Simulation summary

Calculations on a Cl atom (bonded to Nb; Cl-Nb 2.27 Å) of intact adsorbed NbCl5 on α-cristobalite SiO2(101) surface with 2.4 OSi(CH3)3 and 2.4 OH groups per nm² (areal coverage of 0.61 per square nanometer) with r2SCAN ΔSCF on r2SCAN+rVV10 geometries (remark: its lab check passed, but had no case like this; one of several forms of this termination) yield a Cl 2p3/2 binding energy (referenced to the vacuum level of the adsorbate-free surface, calibrated to one measured line) of 204.59 eV.